Computed values

When an indium vacancy (VIn) in La3InO6 (space group Cmc21) is calculated with HSE06 hybrid DFT, the transition level above valence band (+2/+1) is 1.07 eV, the transition level below conduction band (+2/+1) is 3.20 eV, the transition level above valence band (+1/0) is 1.43 eV, the transition level below conduction band (+1/0) is 2.85 eV, the transition level above valence band (0/-1) is 1.55 eV and the transition level below conduction band (0/-1) is 2.73 eV.
We ran HSE06 hybrid DFT on C8H8Cu2N8(011) (space group P21/c) (Cu (out of Cu2C2N) termination above C, N, N2H, H, CuC2N (out of Cu2C2N) and N, from the bulk band edges) and found that its electron affinity is 1.85 eV.
When a defect pair of a carbon-on-oxygen substitution and a carbon-on-oxygen substitution (CO–CO) in quartz (SiO2) (space group P3221) is calculated with HSE06 hybrid DFT (remark: C_O–C_O(-4) may not be converged), the metastable transition level above valence band (-3/-4) is 6.86 eV and the metastable transition level below conduction band (-3/-4) is 0.92 eV.
When a barium vacancy (VBa) in BaSiN2 (space group Cmce) is calculated with r²SCAN with HSE06 band edges (remark: further charges may be stable), the unpaired electrons (charge -1) is 1 and the unpaired electrons (charge -2) is 0.00.
We ran r²SCAN with HSE06 band edges on an antimony-on-tin substitution (SbSn) in Bi12SnO20 (space group I23) (in the growth that favours it most) and found that its formation energy with Fermi level in mid gap is -0.60 eV.
We ran r2SCAN meta-GGA on a randomly mixed alloy of Rh0.5Pd0.5Te (space group P63/mmc) and found that its mixing energy is 0.6 meV/atom, its interaction parameter is 0.005 eV per shared site, its density is 9.22 g/cm³ and its volume above Vegard's law is 0.3 %.
When Ag_i migration in monoclinic HfO2 (q=+2, unpaired electrons: 1) is calculated with r2SCAN meta-GGA (remark: this method missed its lab check), the migration barrier (within the (1 0 0) plane) is 2.83 eV.
When silicon dissolved at low concentration in D019 Mn3Sn is calculated with r2SCAN meta-GGA (remark: it replaces Sn), the heat of solution at saturation is 0.89 eV and the change of volume is -12.5 Å³ per solute atom.
When C20H12Cd3N14S6(001) (space group P-1) (S (out of NS) termination above 2 H (out of H2N), C, 2 C, N (out of H2N), CN, H, N (out of NS) and Cd) is calculated with r²SCAN+rVV10, the surface energy is 0.25 J/m2.
When the (20-1) surface of InSb2S4F (space group C2/m) (ending in F over In and, on the other side, ending in 2 S over Sb) is calculated with r²SCAN+rVV10, the mean surface energy is 0.37 J/m² and the mean tensile surface stress averaged over directions is 0.5 N/m.
We ran r2SCAN meta-GGA on Ba2SmReO6(100) (space group Fm-3m) (SmReO4 termination above O) and found that its work function is 2.70 eV.
We ran r2SCAN meta-GGA on LiYGa4(10-10) (space group P-6m2) (2 Ga termination above 2 Ga and, on the other side, LiY termination above 2 Ga) and found that its mean surface energy is 1.23 J/m² and its mean tensile surface stress averaged over directions is 0.2 N/m.
We ran r²SCAN+rVV10 with HSE06 band edges on a nickel-on-gallium substitution (NiGa) in CaGa2Se4 (space group I422) and found that its zero phonon line (electron capture at charge 0) is 1.68 eV, its relaxation energy (electron capture at charge 0) is 0.51 eV, its mean phonon energy (electron capture at charge 0) is 15 meV, its lower bound on the Huang Rhys factor (electron capture at charge 0) is 33.2, its classical barrier to nonradiative capture (electron capture at charge 0) is 0.67 eV and its emission peak if radiative (electron capture at charge 0) is 1.17 eV.
When a random alloy of Ni0.667Mg0.333Ta2O6 (space group P42/mnm) is calculated with r²SCAN+U, the volume is 11.3 Å³/atom.
When Cr on Dy's site in Dy2O3 (space group Ia-3) (site 8a at 0 0 0) is calculated with r²SCAN with HSE06 band edges (remark: 4f levels left out), the transition level above valence band (0/-1) is 4.63 eV, the transition level below conduction band (0/-1) is 0.86 eV, the transition level above valence band (-1/-2) is 5.45 eV and the transition level below conduction band (-1/-2) is 0.04 eV.
We ran r²SCAN with HSE06 band edges on an oxygen vacancy (VO) in BaTa6O16 (space group Amm2) (site 2a at 0 0 0.19, in the growth that favours it most) (remark: further charges may be stable; By its imaginary polar vibration the perfect crystal would distort at 0 K, and these numbers are for the undistorted form) and found that its formation energy with Fermi level in mid gap is -1.04 eV.
We ran r2SCAN meta-GGA on Sr2RhPdGa4(100) (space group Amm2) (a half layer of Ga termination above Ga and SrRh) and found that its work function is 4.23 eV.
We ran r²SCAN with HSE06 band edges on a fluorine-on-oxygen substitution (FO) in MgZnO2 (space group Pmc21) (site 2a at 0 0.16 0.62, in the growth that favours it most) and found that its formation energy with Fermi level at valence band top (charge +1) is -2.21 eV and its formation energy with Fermi level at valence band top (charge 0) is 1.56 eV.
We ran r2SCAN meta-GGA on a defect pair of a nitrogen-on-oxygen substitution and a tungsten-on-indium substitution (NO–WIn) in InGaZnO4 (space group P2/m) (an ordered alloy) (remark: N_O–W_In(+5) is lower with its parts further apart; the host may rearrange around N_O–W_In(+5); N_O–W_In(+5) may not be converged; the host may rearrange around N_O(+2); W_In(+3) may not be converged) and found that its binding energy (positive if they attract) (N_O(+2) + W_In(+3) → N_O–W_In(+5)) is -0.64 eV.
When La5Sb3Br(0001) (space group P63/mcm) (a half layer of La2Br termination above La3Sb3) is calculated with r²SCAN+rVV10, the tensile surface stress averaged over directions is 0.5 N/m.
When ZnBe3O4(102) (space group I-42m) (O termination above ZnBe3O2) is calculated with r2SCAN meta-GGA, the outer atoms move out from slab middle (O) is -0.06 Å.
When YCoSn(101) (space group Pnma) (YSn termination above Y, Co and Sn) is calculated with r2SCAN meta-GGA, the outer atoms move out from slab middle (Sn) is 0.02 Å and the outer atoms move out from slab middle (Y) is -0.12 Å.
We ran HSE06 hybrid DFT on a defect pair of a calcium-on-zirconium substitution and hydrogen at an interstitial site (Ca_Zr–H_i) in monoclinic ZrO2 and found that its binding energy (positive if they attract) (Ca_Zr(-2) + H_i(+1) → Ca_Zr–H_i(-1)) is 0.74 eV and its binding energy (positive if they attract) (Ca_Zr(-2) + H_i(-1) → Ca_Zr–H_i(-3)) is -0.19 eV.
We ran r2SCAN meta-GGA on GaAl2As3(33-1) (space group Cc) (GaAl2As3 termination above GaAl2As3, from the bulk band edges) and found that its electron affinity is 3.67 eV.